{"formula": "BaAgSi", "sg": "Immm", "xc": "r2SCAN", "width of hyperbolic range [eV]": 0.10, "mean interband ε2 from 800 to 2500 nm": 19}